When Pd<sub>3</sub>PtTe<sub>4</sub> in P-3m1 is calculated with PBEsol (remark: without LO-TO splitting), the highest Γ-point phonon frequency is 179 1/cm.

When CdHgSTe in R3m is calculated with Stillinger-Weber (force field) (remark: without LO-TO splitting), the highest Γ-point phonon frequency is 328 1/cm.

When V<sub>2</sub>HfTa<sub>2</sub>C<sub>5</sub> in Immm is calculated with PET-OMAD-S (machine-learned potential) (remark: without LO-TO splitting), the highest Γ-point phonon frequency is 697 1/cm.

When NiAgCu<sub>2</sub> in P-3m1 is calculated with PBE (remark: without LO-TO splitting), the highest Γ-point phonon frequency is 259 1/cm.

When Li<sub>4</sub>SSe in R-3m is calculated with PBE+D4 (remark: without LO-TO splitting), the highest Γ-point phonon frequency is 424 1/cm.

When PtCuAl3 in P3m1 is calculated with EAM (force field) (remark: doubtful: it relaxed to a cell whose proportions differ from the given one's by over 8%; without LO-TO splitting), the highest Γ-point phonon frequency is 332 1/cm.

When PdNiSi<sub>2</sub> in P2<sub>1</sub>/m is calculated with PBE (remark: without LO-TO splitting), the highest Γ-point phonon frequency is 380 1/cm.

When Ga<sub>5</sub>PAs<sub>4</sub> in R3m is calculated with PET-OMat-S (machine-learned potential) (remark: without LO-TO splitting), the highest Γ-point phonon frequency is 343 1/cm.

We ran PBEsol on TaNbAsP in Imm2 (remark: without LO-TO splitting) and found that its highest Γ-point phonon frequency is 383 1/cm.

When Cd<sub>3</sub>ZnSe<sub>2</sub>Te<sub>2</sub> in Cm is calculated with PBE (remark: without LO-TO splitting), the highest Γ-point phonon frequency is 191 1/cm.

When Ga5P4As in Cm is calculated with PBEsol (remark: without LO-TO splitting), the highest Γ-point phonon frequency is 378 1/cm.

When Ta2VC3 in Immm is calculated with r2SCAN (remark: without LO-TO splitting), the highest Γ-point phonon frequency is 704 1/cm.